Compound  Symmetry  System  Theory  Remark  CBM depth below vacuum [eV]  lab value
YIn2GaN4  Cm  (010) slab, 3.6-Å-thick slab  HSE06@PBE  -  2.48  -
SnBeS2  Cm  ultrathin sheet, 1-layer slab  HSE06@PBE  doubtful  4.04  -
CdSnSeTe  R3m  (11-20) slab, 4.3-Å-thick slab  GGA-PBEsol  -  3.67  -
AsP  R3m  (11-20) surface, 12.7 Å film  GGA-PBEsol  -  4.73  -
GeSiN2O  Cc  (010) slab, 11.3-Å-thick slab  GGA-PBEsol  -  4.17  -
3C-SiC  -  (110) slab, 9.2 Å layer with hydrogen surface passivation  r2SCAN meta-GGA  -  2.86  -
ordered Sn0.5Ge0.5Se2  P2/m  ultrathin sheet, 1-layer slab  revPBE+D3(BJ)  -  5.51  -
PdPtSe2S2  P-1  ultrathin sheet, 2 monolayers  HSE06@PBE  -  4.10  -
wurtzite ZnSe  P63mc  (10-10) surface, 10.4 Å film  DFT-LDA  -  4.24  ZnSe (F-43m): electron affinity 4.09 eV (approximate value)
wurtzite MgTe  -  (10-10) slab, 4.0-Å-thick slab  HSE06@PBE  -  2.66  -
YSc4N5  I4/m  (001) slab, 6.8-Å-thick slab  r2SCAN meta-GGA  -  2.87  -
2H epsilon-GaSe  -  ultrathin sheet, 1-layer slab  HSE06@PBE  -  3.46  GaSe (phase not stated): electron affinity 3.35 eV